an O vacancy with added 2 H near the interface of amorphous Al2O3 on amorphous InGaZn4O7, 2.2 Å into the amorphous InGaZn4O7 from interface 1 by HISS (remark: one site in one model; not checked against measurements) => binding energy of 2 H relative to free atoms (positive = bound), in charge state +1 before and after 4.11 eV, binding energy of 2 H relative to free atoms (positive = bound), in charge state 0 before and after 5.26 eV, binding energy against dissociation into 2 free H atoms (positive = bound), at E_F = E_C of amorphous InGaZn4O7 5.26 eV
In vacancy with 2 added H atoms near the amorphous Al2O3/amorphous In3GaZn2O8 interface, d_int = 2.3 Å (in a-In3GaZn2O8, from interface #1) by HISS (remark: one site in one model; the defect moves or rebonds away from this site; not checked against measurements) => binding energy of 2 H relative to free atoms (positive = bound), in charge state +1 before and after 9.69 eV, energy required to remove 2 H as free atoms, with E_F at the mid-gap of amorphous In3GaZn2O8 9.69 eV
an O vacancy with added 2 H near the interface of amorphous SiO2 on amorphous InGaZnO4, 0.3 Å into the amorphous SiO2 from interface 1 by DFT-r2SCAN (remark: one site in one model; a nearby site is lower; a lower state of another sort isn't counted; the passivant doesn't stay bonded at the defect; its depth differs with its charge; not checked against measurements) => passivation energy gain relative to 2 free H atoms (positive = bound), for the Fermi level at E_V in a-InGaZnO4 7.76 eV
O vacancy with 2 added H atoms near the amorphous Al2O3/amorphous InGaZnO4 interface, d_int = 5.1 Å (in a-Al2O3, from interface #1) by HISS (remark: one site in one model; a nearby site is lower; a lower state of another sort isn't counted; a lower structure may be missing; not checked against measurements) => binding energy of 2 H relative to free atoms (positive = bound), in charge state +2 before and after 5.64 eV, binding energy against dissociation into 2 free H atoms (positive = bound), at E_F = E_C of amorphous InGaZnO4 5.64 eV
an O vacancy with added 2 H near the interface of monoclinic HfO2(001) on amorphous SiO2, 0.5 Å into the monoclinic HfO2 from interface 2 by DFT-HSE06 (remark: one site in one model; includes a wider rearrangement of the stack; not checked against measurements) => binding energy of 2 H relative to free atoms (positive = bound), in charge state +1 before and after 4.88 eV, binding energy of 2 H relative to free atoms (positive = bound), in charge state 0 before and after 6.50 eV, binding energy (positive if bound) relative to 2 free H atoms (Fermi level at the CBM of monoclinic HfO2) 6.01 eV
an O vacancy with added 2 H near the interface of amorphous HfO2 on amorphous In3GaZn2O8, 2.9 Å into the amorphous In3GaZn2O8 from interface 1 by HISS (remark: one site in one model; not checked against measurements) => binding energy against dissociation into 2 free H atoms (positive = bound), at E_F = E_C of amorphous In3GaZn2O8 5.22 eV
O vacancy with 2 added H atoms near the amorphous HfO2/amorphous In2O3 interface, d_int = 6.5 Å (in a-In2O3, from interface #1) by HISS (remark: one site in one model; a lower structure may be missing; the passivant doesn't stay bonded at the defect; a nearby site is lower; a lower state of another sort isn't counted; includes a wider rearrangement of the stack; an unsure charge correction; not checked against measurements) => passivation energy gain relative to 2 free H atoms (positive = bound), for the Fermi level at E_V in a-In2O3 13.16 eV, energy required to remove 2 H as free atoms, with E_F at the mid-gap of amorphous In2O3 10.20 eV, binding energy against dissociation into 2 free H atoms (positive = bound), at E_F = E_C of amorphous In2O3 7.24 eV
O vacancy with 2 added H atoms near the amorphous HfO2/amorphous InGa3Zn2O8 interface, d_int = 5.8 Å (in a-HfO2, from interface #1) by DFT-HSE06 (remark: one site in one model; a lower structure may be missing; the passivant doesn't stay bonded at the defect; not checked against measurements) => passivation energy gain relative to 2 free H atoms (positive = bound), for the Fermi level at E_V in a-InGa3Zn2O8 11.08 eV, energy required to remove 2 H as free atoms, with E_F at the mid-gap of amorphous InGa3Zn2O8 8.22 eV, binding energy against dissociation into 2 free H atoms (positive = bound), at E_F = E_C of amorphous InGa3Zn2O8 5.36 eV
O vacancy with 2 added H atoms near the amorphous Al2O3/amorphous InGa3Zn2O8 interface, d_int = 0.8 Å (in a-InGa3Zn2O8, from interface #2) by HISS (remark: one site in one model; a lower structure may be missing; an unsure charge correction; not checked against measurements) => binding energy of 2 H relative to free atoms (positive = bound), in charge state +2 before and after 4.94 eV, binding energy against dissociation into 2 free H atoms (positive = bound), at E_F = E_C of amorphous InGa3Zn2O8 4.94 eV
O vacancy with 2 added H atoms near the amorphous HfO2/amorphous InGaZn4O7 interface, d_int = 0.6 Å (in a-InGaZn4O7, from interface #1) by DFT-r2SCAN (remark: one site in one model; a nearby site is lower; a lower state of another sort isn't counted; includes a wider rearrangement of the stack; a lower structure may be missing; the passivant doesn't stay bonded at the defect; not checked against measurements) => passivation energy gain relative to 2 free H atoms (positive = bound), for the Fermi level at E_V in a-InGaZn4O7 7.88 eV, energy required to remove 2 H as free atoms, with E_F at the mid-gap of amorphous InGaZn4O7 6.55 eV
O vacancy with 2 added H atoms near the amorphous Al2O3/bixbyite In2O3(001) interface, in the bixbyite In2O3 region, d = 7.3 Å from interface 1 by DFT-HSE06 (remark: one site in one model; the passivant doesn't stay bonded at the defect; an unsure charge correction; not checked against measurements) => binding energy (positive if bound) relative to 2 free H atoms (Fermi level at the VBM of bixbyite In2O3) 9.58 eV, binding energy (positive if bound) relative to 2 free H atoms (Fermi level at mid-gap of bixbyite In2O3) 6.97 eV
O vacancy with added 2 H near the interface of HfO2 on Si(001), 0.3 Å into the amorphous HfO2 from interface 1, the upper (001) face of Si against HfO2 by HISS (remark: one site in one model; the defect moves or rebonds away from this site; a nearby site is lower; the passivant doesn't stay bonded at the defect; its depth differs with its charge; not checked against measurements) => binding energy (positive if bound) relative to 2 free H atoms (Fermi level at the VBM of Si) 6.57 eV, binding energy (positive if bound) relative to 2 free H atoms (Fermi level at mid-gap of Si) 5.15 eV
O vacancy with 2 added H atoms near the amorphous Al2O3/amorphous SiO2 interface, d_int = 2.1 Å (in a-Al2O3, from interface #1) by DFT-r2SCAN (remark: one site in one model; an unsure charge correction; a lower structure may be missing; the passivant doesn't stay bonded at the defect; not checked against measurements) => passivation energy gain relative to 2 free H atoms (positive = bound), for the Fermi level at E_V in a-Al2O3 6.88 eV